First-principles data

We ran r2SCAN on Na1 Rb1 S1 in P4/nmm and found that its energy to give off solid S is 3.84 eV per S atom and its mass that the first step gives off as S is 22.8 %. When P1 Pd1 S1 in Pbcn is calculated with r²SCAN+rVV10, the energy to give off solid S is 0.52 eV per S atom and the mass that the first step gives off as S is 18.9 %. When Ag1 Na1 S5 in P2/c is calculated with r2SCAN (remark: the crystal is unstable), the energy to give off solid S is -0.30 eV per S atom. We ran r2SCAN on S3 Sn1 Tl2 in Cmcm (remark: the crystal is unstable) and found that its energy to give off solid S is 0.47 eV per S atom. When In3 S6 Sc1 in I41/amd is calculated with r²SCANh (remark: the crystal is unstable), the energy to give off solid S is 0.874 eV per S atom. We ran r2SCAN on Cs1 Pt2 S3 in R-3m and found that its energy to give off solid S is 0.94 eV per S atom and its mass that the first step gives off as S is 2.6 %. We ran r²SCAN+rVV10 on Cu1 P1 S3 in P42/mnm and found that its energy to give off solid S is 0.22 eV per S atom and its mass that the first step gives off as S is 8.4 %. We ran r2SCAN on In1 S3 Si1 in P1 (remark: the crystal is unstable) and found that its energy to give off solid S is 1.07 eV per S atom. When K1 Nb1 S2 in P63/mmc is calculated with r2SCAN, the energy to give off solid S is 2.42 eV per S atom and the mass that the first step gives off as S is 4.1 %. We ran r2SCAN on Be1 Hg3 S4 in I-42m (remark: the crystal is unstable) and found that its energy to give off solid S is 0.35 eV per S atom. We ran r2SCAN on CoAsS in Pmn21 and found that its energy to give off solid S is 1.03 eV per S atom and its mass that the first step gives off as S is 19.3 %. We ran r²SCAN+rVV10 on OsPS in P21/c (remark: the crystal is unstable) and found that its energy to give off solid S is 0.83 eV per S atom. We ran r²SCAN+rVV10 on YAsS4 in P-1 (remark: the crystal is unstable) and found that its energy to give off solid S is -0.80 eV per S atom. We ran r2SCAN on TlInS2-III and found that its energy to give off solid S is 1.37 eV per S atom and its mass that the first step gives off as S is 2.4 %.